Simulation summary

Formula  Case  Method  Remark  Result
hydroxylated α-Al2O3(0001) with a bridging OH density of 15.3 nm⁻²  band of the O-H stretch of hydrogen-bonded OH bonded to two Al and Hf (the lower in wavenumber of 2 such; one mode per cell) at the reacting site after the step O-HfCl3* + H2O → O-HfCl2(OH)* + HCl (earlier: HfCl4 binds at O-H and loses Cl as HCl), computational cell 1.4 nm² in area  rev-vdW-DF2  not checked against measurements; the product may have lower forms  infrared intensity per cell for polarization perpendicular to the surface 5.5 km/mol
otherwise H-terminated Si(001)-2×1  band of the antisymmetric Si-H stretch of SiH3 bonded to Ge (2 modes per cell) at the reacting site after the step Si2H6(g) → SiH3* + SiH3* (at the two atoms of one dimer (bare Si and bare Ge)), computational cell 2.4 nm² in area  GGA-PBEsol  not checked against measurements; the product may have lower forms  infrared intensity per cell for polarization perpendicular to the surface 8.9 km/mol
α-cristobalite SiO2(101) surface with 4.9 single silanol groups per nm²  band of the bend of OH bonded to Si (mixed with the Si-O stretch of OH bonded to Si; the 2nd highest in wavenumber of 3 such; 4 modes per cell) at the reacting site after the step Hf-O-H* + ZrCl4 → Hf-O-ZrCl3* + HCl (earlier: HfCl4 binds at O-H and loses Cl as HCl, then H2O replaces the grafted group's Cl with OH, releasing HCl (three times)), computational cell 1.6 nm² in area  r2SCAN+rVV10  not checked against measurements; the product may have lower forms  infrared intensity per cell for polarization perpendicular to the surface 190 km/mol
fluorinated monoclinic HfO2(-111), with 18.3 F per nm²  band of the antisymmetric Hf-F stretch of F bonded to three Hf (mixed with the Hf-F stretch of F bonded to two Hf; 3 modes per cell), computational cell 1.3 nm² in area  GGA-PBEsol  not checked against measurements; rough, from few k-points  IR intensity per cell summed over both in-plane directions 95 km/mol
β-Si3N4(0001) with 6.0 NH2 and 6.0 NH per nm²  band of the bend of NH bonded to two Si (the highest in wavenumber of 4 such; one mode per cell) at the reacting site before the step N-HfCl3* + NH3 → N-HfCl2(NH2)* + HCl (earlier: HfCl4 binds at N-H and loses Cl as HCl), 1.5 nm² cell  rev-vdW-DF2  not checked against measurements  infrared intensity per cell for polarization perpendicular to the surface 7.0 km/mol
uncovered (110) face of molybdenum  band of the C-C stretch of CH3 bonded to C (mixed with the rock of CH3 bonded to C; skeletal bend at S bonded to C and three Mo; one mode per cell) at the reacting site after the step EtSH → SEt* + H* (EtSH dissociates at a bond to H), computational cell 1.1 nm² in area  r2SCAN+rVV10  not checked against measurements; the product may have lower forms  infrared intensity per cell for polarization perpendicular to the surface 0.8 km/mol
OH/H-terminated Ge(100)-(2×1) (one of each per dimer, all OH on the same side of the dimer row)  band of the O-H stretch of OH bonded to Ge (one mode per cell) at the reacting site after the step O-H* + Hf(NEtMe)4 → O-Hf(NEtMe)3* + HNEtMe, computational cell 1.3 nm² in area  rev-vdW-DF2  not checked against measurements; the product may have lower forms  infrared intensity per cell for polarization perpendicular to the surface 3.7 km/mol
saturated AlN(10-10) with one Al–NH2 bond per topmost Al and one N–H bond per topmost N  band of the N-H stretch of weakly hydrogen-bonded NH bonded to three Al (6 modes per cell), computational cell 0.9 nm² in area  GGA-PBEsol  not checked against measurements  infrared intensity per cell for polarization perpendicular to the surface 140 km/mol
hydroxylated MgO(111), with 13.1 bridging OH per nm²  band of the bend of OH bonded to three Mg and Mo (the lower in wavenumber of 2 such; one mode per cell) at the reacting site after the step O-H* + MoO2Cl2 → O-MoO2Cl* + HCl, 0.9 nm² cell  r2SCAN+rVV10  not checked against measurements; the product may have lower forms  infrared intensity per cell for polarization perpendicular to the surface 0.0 km/mol
(111)-oriented diamond with hydrogen termination (one H per topmost C)  band of the bend of CH bonded to three C (2 modes per cell) at the reacting site before the step C-H* + HfCl4 → C-HfCl3* + HCl, computational cell 0.9 nm² in area  r2SCAN+rVV10  not checked against measurements  infrared intensity per cell for polarization perpendicular to the surface 0.0 km/mol